{"compound": "the first intermediate in the aqueous cleavage of the Y-O bond of YF2(H2O)-OY(OH)2(H2O) (a cluster model of Y2O3) by H3PO4", "system": "3 further explicit waters, etchant at 1 mol/L, a path on which the metal first binds the new group; at this point: with the bond whole and a new group other than water on the metal", "method": "B3LYP-D4/C-PCM", "Y–O distance to the leaving group [angstrom]": 2.252}